DFT results

PdSnS₄ [C2/m], 119Sn Mössbauer resonance by r2SCAN+rVV10 -> isomer shift against CaSnO3 or SnO2 (Sn) 1.24 mm/s, quadrupole splitting (Sn) -0.35 mm/s, field gradient Vzz (Sn) 3.65 ×10²¹ V/m², field gradient's asymmetry (Sn) 0.95